Compound; Symmetry; System; Theory; Result
Bi4SnS7; P21/m; -; r²SCAN shifted to the HSE06 gap with spin–orbit coupling; "long-wavelength limit of the optical refractive index n_∞ 3.64; electronic dielectric constant 13.3; real part of the complex refractive index at 589 nm 4.63; double refraction at long wavelengths 0.474; birefringence value (Δn) at λ = 589 nm 1.031; photon energy hν at the 1 per micron onset of direct absorption 1.09 eV"
AgNiCoF6; C2/c; -; r²SCAN+U shifted to the HSE06 gap; "long-wavelength limit of the optical refractive index n_∞ 1.92; electronic dielectric constant 3.67; real part of the complex refractive index at 589 nm 1.47; double refraction at long wavelengths 0.240; birefringence value (Δn) at λ = 589 nm 1.451; photon energy hν at the 1 per micron onset of direct absorption 1.75 eV"
Cu2Au; I4/mmm; -; r2SCAN; "volume-normalised absorption cross-section of a small spherical particle in water over 400–700 nm 29 μm²/μm³; volume-normalised absorption cross-section of a small spherical particle in water over 700–1350 nm 1.6 μm²/μm³"
KNa3TiO4; P-1; -; r2SCAN; "Bader partial charge averaged over K sites 0.84 e; Bader partial charge averaged over Na sites 0.86 e; Bader partial charge averaged over Ti sites 2.15 e; Bader partial charge averaged over O sites -1.39 e"
NpB12H12; P1; -; r2SCAN; average electron effective mass 32.00 m_0
BaPdCl5; Immm; -; r²SCAN+rVV10; "electron effective mass along a 0.045 m_0; m_e* along b 5.9 m_0; electron effective mass along c 26 m_0"
ScCoSn; Pnma; -; r2SCAN; formation enthalpy -0.5 eV per atom
FeSbTe; P2/m; -; r2SCAN; volume per atom 22 Å3/atom
Ir3Sn7; Im-3m; 119Sn Mössbauer spectrum; r2SCAN; average isomer shift relative to CaSnO3 or SnO2 1.92 mm/s
K3Yb(SO4)3; Cc; -; r2SCAN; "K 3p PDOS per atom integrated over occupied states 6.0; mean energy of the filled potassium 3p states measured from the valence band edge -10.98 eV; Yb 5d PDOS per atom integrated over occupied states 1.2; mean energy of the filled ytterbium 5d states measured from the valence band edge -4.29 eV; Yb 4f PDOS per atom integrated over occupied states 13; mean energy of the filled ytterbium 4f states measured from the valence band edge -1.32 eV"
CmTaO4; C2/c; -; r2SCAN; formation enthalpy -3.4 eV per atom
CaPt5Ge2; Immm; -; r2SCAN; "elastic constant C11 203 GPa; elastic constant C12 123 GPa; elastic constant C13 127 GPa; elastic constant C22 337 GPa; elastic constant C23 140 GPa; elastic constant C33 225 GPa"
CeScGe; I4/mmm; -; r2SCAN; crystal density 5.67 g/cm³
La3NiIr2Zn3; P-62m; -; r2SCAN; "first-neighbor distance r(Ni–Zn) 2.56 angstrom; first-neighbor distance r(Ir–Zn) 2.94 angstrom; first-neighbor distance r(La–Ir) 2.96 angstrom"
YAu2Si2; I4/mmm; -; r2SCAN; "Y 4d PDOS per atom integrated over occupied states 2.2; yttrium 4d band centre (filled states only, Fermi level at zero) -3.03 eV; Au 5d PDOS per atom integrated over occupied states 9.6; gold 5d band centre (filled states only, Fermi level at zero) -5.91 eV; Si 3p PDOS per atom integrated over occupied states 3.2; silicon 3p band centre (filled states only, Fermi level at zero) -4.40 eV"
LiMg3Zn; Cmcm; -; r2SCAN; "volume-normalised absorption cross-section of a small spherical particle in water over 400–700 nm 7.1 μm²/μm³; volume-normalised absorption cross-section of a small spherical particle in water over 700–1350 nm 3.4 μm²/μm³"
Cu2MgV2O8; P21/c; -; r²SCAN+U; net spin moment 0.0 μB per atom
Ca4Ga3Sn; Pmm2; -; r2SCAN; "ω_p 2.94 eV; Fermi-surface rms average of v_F 4.22 ×10⁵ m/s; ρ·λ 25.9 ×10⁻¹⁶ Ω m²; lowest Drude plasma frequency 1.62 eV; largest intraband plasma frequency 3.73 eV; ρλ product along the best axis 18.2 ×10⁻¹⁶ Ω m²"
SrLa7; Fm-3m; -; r2SCAN; volume per atom 39 Å3/atom
YPt2ZnGa; I-4m2; -; r2SCAN; "Y 4d contribution to N(E_F) in states per eV per Y atom 0.63; Pt 5d contribution to N(E_F) in states per eV per Pt atom 0.23; Zn 3d contribution to N(E_F) in states per eV per Zn atom 0.010; Ga 4s contribution to N(E_F) in states per eV per Ga atom 0.091; Ga 4p contribution to N(E_F) in states per eV per Ga atom 0.45"
CaNiGeH; P4/nmm; -; r2SCAN; "H 1s PDOS per atom integrated over occupied states 1.6; hydrogen 1s band centre (filled states only, Fermi level at zero) -3.55 eV"
CaSbTe2; P4/mmm; -; r²SCAN+rVV10; Fermi-level density of states 0.34 per eV per atom
Mg3Cu4Al2; C2/m; -; r2SCAN; "wavelength of the reflectance dip 460 nm; minimum reflectance of the dip 55 %"
Co2Fe3Nb(PO4)6; R3; -; r²SCAN+U; computed E_g 2.8 eV